{"formula": "SiO₂(101) (α-cristobalite, 4.9 single silanols/nm²)", "case": "band of the O-C stretch of CH3 bonded to O (the 3rd highest in wavenumber of 3 such; one mode per cell) at the reacting site before the step O-Hf(OMe)3* + H2O → O-Hf(OH)(OMe)2* + MeOH (earlier: Hf(OMe)4 monomer binds at O-H and loses OMe as MeOH), 1.6 nm² supercell", "xc": "GGA-PBEsol", "remark": "such values missed their lab check in r2SCAN+rVV10", "harmonic wavenumber [1/cm]": 1067}